Compound & Space group & Case & Functional & Remark & Result & experiment \\
\hline
Co3PtSi4 & R3 & - & MACE-MPA-0 (machine-learned potential) & - & bulk modulus K 229 GPa & - \\
2H-copper scandium oxide & P6₃/mmc, hexagonal & - & PBEsol & without LO-TO splitting & highest Γ-point phonon frequency 734 cm^-1 & - \\
trigonal Ga₄Te₂SeS & P3m1, trigonal & P3m1 order with 12% unlike pairs & rSCAN & doubtful: it includes the strain energy of another functional's geometry & energy relative to the P3m1 ordering with 25% unlike pairs 1.181 meV per atom & - \\
rhombohedral hafnium tantalum vanadium carbide (HfTaVC₂) & R3m, rhombohedral & - & PBEsol & - & density of states within about 0.2 eV of the Fermi energy 0.401 states/eV per atom; direction-averaged ωp 2.632 eV; ωp (basal plane) 2.655 eV; c-axis Drude plasma frequency 2.586 eV; bulk resistivity × MFP, directional mean 20.26 10⁻¹⁶ Ω m²; in-plane ρ0 × λ (⊥ c) 19.39 10⁻¹⁶ Ω m² & - \\
rhombohedral niobium disulphide & R3̄m, rhombohedral & - & rev-vdW-DF2 & - & cell volume per atom 19.6 Å³ per atom & - \\
tetragonal strontium lead titanium oxide (SrPbTi₂O₆) & I4̄2m, tetragonal & - & LDA & doubtful: it includes the strain energy of another functional's geometry & formation energy per atom -3.10 eV atom⁻¹ & - \\
Be15Dy6Mn8 & R3m & - & PBE & - & formation energy per atom 0.00 eV atom⁻¹ & - \\
high quartz (silicon dioxide) & - & +2.4% biaxial strain in the (0001) plane, other dimensions held & PBE & - & lowest ω_opt(Γ) (< 0 if imaginary) 94.59 cm^-1; mean clamped-ion dielectric constant 2.350 & unstrained SiO2 (phase not stated): electronic permittivity 2.37 \\
rhombohedral GeSiCSn & R3m, rhombohedral & -2% biaxial strain in the (0001) plane & PBE & - & a 3.695 Å; unit-cell edge length c 18.70 Å; D_calc 5.213 g/cm3; mean nearest-neighbour (NN) spacing 2.097 Å; minimum first-shell distance around Si 1.900 Å; distance from Si to its farthest first-shell neighbor 1.900 Å & - \\
CsInCl2 & Cmcm & on the lattice of CsAgCl2 & PBE & - & mean nearest-neighbour (NN) spacing 2.942 Å; ⟨dNN⟩ (In site, 5-fold coordination) 2.953 Å & - \\
WSeTe & - & ultrathin sheet, -0.5% uniaxial strain along a shortest lattice vector & HSE06@PBE & - & computed lowest direct bandgap 1.858 eV & - \\
cubic Zn-Li compound ZnLi & Pm3̄m, cubic & - & PBEsol & without LO-TO splitting & highest Γ-point phonon frequency 357 cm^-1 & - \\
orthorhombic Ga₆SbBi₅ & Pmm2, orthorhombic & +2.4% uniaxial strain along [100] & SCAN & - & density of states within about 0.4 eV of the Fermi energy 0.120 states/eV per atom & - \\
rhombohedral Ga-Al compound GaAl & R3̄m, rhombohedral & - & SevenNet-0 (machine-learned potential) & - & ΔE (vs. Cm phase) -18.57 meV per atom & - \\
α-lithium metaaluminate & - & -0.5% uniaxial strain along [0001] & PET-OMat-S (machine-learned potential) & - & ΔE vs. the undeformed cell 0.159 meV per atom; axial stress under uniaxial loading (tensile positive) -1.212 GPa & - \\
monoclinic niobium vanadium tungsten sulfide (NbVWS₈) & Cm, monoclinic & - & PET-MAD-S 1.6 (machine-learned potential) & - & lowest ω_opt(Γ) (< 0 if imaginary) -107.6 cm^-1 & - \\